adsorbed NHN on Ru(10$\bar{1}$5) / rev-vdW-DF2 / shortest bond from adsorbate N to surface Ru: 2.01 Å / N-N bond length within the adsorbate: 1.41 Å / N-H bond length within the adsorbate: 1.03 Å